DFT results

With ωB97X-D3(BJ), we obtain for the reactant complex of the gas-phase insertion MoCp2Cl2 + SiCl2 → Mo(SiCl3)Cp2Cl (in the singlet electronic state) a scissile Mo–Cl bond distance of 2.49 Å, a bond order (Mayer) of the Mo–Cl bond broken on going from reactants to products of 0.68, a distance between the Mo and Si atoms that become bonded in the reaction of 4.26 Å, a Mayer bond order of the Mo–Si bond formed in the reaction of 0.03, a distance between the Si and Cl atoms that become bonded in the reaction of 2.37 Å and a Mayer bond order of the Si–Cl bond formed in the reaction of 0.63.
Calculations on the gas-phase ligand exchange Mo((CH3)3CN)2Cl2 + Al(CH3)3 → Mo((CH3)3CN)2(CH3)Cl + Al(CH3)2Cl with ωB97X-D3(BJ) yield a length of the first reactant's molybdenum–chlorine bond undergoing reaction of 2.29 Å, a Mayer bond order in reactant 1 of the Mo–Cl bond involved in the reaction of 0.93, a Hirshfeld partial charge on the Mo atom of the first reactant of 0.70 e, a R_Al–C (reacting bond in reactant 2) of 1.96 Å, a second-reactant Mayer bond order for the Al–C bond that undergoes reaction of 1.05 and a net atomic charge of Al in the second reactant from Hirshfeld analysis of 0.59 e.
With ωB97X-D3(BJ), we obtain for MoO2(NH2)Cl + NH3 → MoO2(NH2)2 + HCl (gas-phase protonolysis) a length of the first reactant's molybdenum–chlorine bond undergoing reaction of 2.27 Å, a Mayer bond order in reactant 1 of the Mo–Cl bond involved in the reaction of 0.95, a Hirshfeld partial charge on the Mo atom of the first reactant of 0.91 e, a R_H–N (reacting bond in reactant 2) of 1.01 Å and a second-reactant Mayer bond order for the H–N bond that undergoes reaction of 1.00.
With ωB97X-V, we obtain for the post-reaction complex of the ligand exchange MoH2(O)Cl2 + AlH3 → MoH3(O)Cl + AlH2Cl in the gas phase (in the singlet electronic state) a scissile Mo–Cl bond distance of 4.34 Å, a bond order (Mayer) of the Mo–Cl bond broken on going from reactants to products of 0.00, a scissile Al–H bond distance of 3.62 Å, a bond order (Mayer) of the Al–H bond broken on going from reactants to products of 0.00, a distance between the Mo and H atoms that become bonded in the reaction of 1.68 Å and a Mayer bond order of the Mo–H bond formed in the reaction of 0.88.